Calculated properties

At the harmonic transition-state theory on RPBE//rev-vdW-DF2 level, CH2C(O)CHC(CH2)O* + O* -> CH2C(O)CHC(CH)O* + OH* on Ru (10-11) shows a base-10 logarithm of the per-site forward rate constant in s⁻¹ at 200 °C and unit coverages of -5.1, a base-10 logarithm of the per-site forward rate constant in s⁻¹ at 300 °C and unit coverages of -1.9, a base-10 logarithm of the per-site forward rate constant in s⁻¹ at 400 °C and unit coverages of 0.3 and a log10 of the site-normalized backward rate constant in s⁻¹ at unit coverages, 300 °C of 5.4. According to harmonic transition-state theory on optB88-vdW//rev-vdW-DF2, cyclo[CCH(O)CHCHCHCH2]_ad + O_ad → cyclo[CCH(O)CHCHCHCH]_ad + OH_ad on the (211) surface of Rh (remark: the same calculation in rev-vdW-DF2 missed its lab check on barriers) has a base-10 logarithm of the per-site forward rate constant in s⁻¹ at 200 °C and unit coverages of -0.9, a base-10 logarithm of the per-site forward rate constant in s⁻¹ at 300 °C and unit coverages of 1.5, a base-10 logarithm of the per-site forward rate constant in s⁻¹ at 400 °C and unit coverages of 3.2 and a log10 of the site-normalized backward rate constant in s⁻¹ at unit coverages, 300 °C of -2.3. At the harmonic transition-state theory on RPBE//rev-vdW-DF2 level, (CH3)2NNH2* → N(CH3)2* + NH2* on Ir(111) shows a log10(kf/s⁻¹) at 200 °C of 11.5, a log10(kf/s⁻¹) at 300 °C of 11.8, a log10(kf/s⁻¹) at 400 °C of 12.0, a log10 of the site-normalized backward rate constant in s⁻¹ at unit coverages, 300 °C of 4.0 and a log10 of the reaction probability per incident gas molecule at 300 °C of -3.1. According to harmonic transition-state theory on optB88-vdW//rev-vdW-DF2, HCO(a) → CH(a) + O(a) on CoSi(100)-Co/Si (remark: the same calculation in rev-vdW-DF2 missed its lab check on barriers) has a log10(kf/s⁻¹) at 200 °C of 4.2, a log10(kf/s⁻¹) at 300 °C of 5.7, a log10(kf/s⁻¹) at 400 °C of 6.7 and a log10 of the site-normalized backward rate constant in s⁻¹ at unit coverages, 300 °C of 1.6. At the harmonic transition-state theory on RPBE//rev-vdW-DF2 level, the formation of Al(N(CH3)2)2* and (Cp)* from Al(N(CH3)2)2(Cp)* on CoAl(110) terminated by both Al and Co atoms (remark: the program warned about an electronic state) shows a log10(kf/s⁻¹) at 200 °C of 12.2, a log10(kf/s⁻¹) at 300 °C of 12.5 and a log10(kf/s⁻¹) at 400 °C of 12.7. At the harmonic transition-state theory on rev-vdW-DF2 level, the surface reaction cyclo[CH2CH2CHCHCH](ads) → CpH(ads) + H(ads) on Mo(110) (remark: this method missed its lab check on barriers) shows a log10(kf/s⁻¹) at 200 °C of 12.1, a log10(kf/s⁻¹) at 300 °C of 12.2, a log10(kf/s⁻¹) at 400 °C of 12.3 and a log10 of the site-normalized backward rate constant in s⁻¹ at unit coverages, 300 °C of 6.3. According to harmonic transition-state theory on optB88-vdW//rev-vdW-DF2, CH2CHCHC(a) → CHCHCHC(a) + H(a) on NiAl(110)-Al/Ni (remark: the same calculation in rev-vdW-DF2 missed its lab check on barriers) has a log10(kf/s⁻¹) at 200 °C of 6.8, a log10(kf/s⁻¹) at 300 °C of 7.7, a log10(kf/s⁻¹) at 400 °C of 8.3 and a log10 of the site-normalized backward rate constant in s⁻¹ at unit coverages, 300 °C of 8.3. At the harmonic transition-state theory on rev-vdW-DF2 level, CH2C(C)NH2* dissociation to CH2CC* + NH2* on β-Mo2N(001) (Mo/N termination) (remark: this method missed its lab check on barriers; the program warned about an electronic state) shows a log10(kf/s⁻¹) at 200 °C of 3.4, a log10(kf/s⁻¹) at 300 °C of 5.3, a log10(kf/s⁻¹) at 400 °C of 6.6 and a log10 of the site-normalized backward rate constant in s⁻¹ at unit coverages, 300 °C of 1.1. At the harmonic transition-state theory on RPBE//rev-vdW-DF2 level, the reaction Ni(Cp)* + O* → Ni(cyclo[CCHCHCHCH])* + OH* on Ni(111) shows a base-10 logarithm of the per-site forward rate constant in s⁻¹ at 200 °C and unit coverages of -4.5, a base-10 logarithm of the per-site forward rate constant in s⁻¹ at 300 °C and unit coverages of -1.5, a base-10 logarithm of the per-site forward rate constant in s⁻¹ at 400 °C and unit coverages of 0.6 and a log10 of the site-normalized backward rate constant in s⁻¹ at unit coverages, 300 °C of 7.3. At the harmonic transition-state theory on RPBE//rev-vdW-DF2 level, the reaction SiH2N(CH3)2* → SiHN(CH3)2* + H* on Si-terminated tetragonal MoSi2(112) shows a log10(kf/s⁻¹) at 200 °C of 7.3, a log10(kf/s⁻¹) at 300 °C of 8.4 and a log10(kf/s⁻¹) at 400 °C of 9.1.